Simulation summary

Rb2TiP2 (Ibam), at 600 K by r²SCAN+rVV10 => wavenumber below which vibrational modes carry 50% of the heat current 64 cm-1, wavenumber below which vibrational modes carry 90% of the heat current 355 cm-1
CaPt3O6 (Cmmm), at 600 K by DFT-r2SCAN => wavenumber below which vibrational modes carry 50% of the heat current 75 cm-1, wavenumber below which vibrational modes carry 90% of the heat current 184 cm-1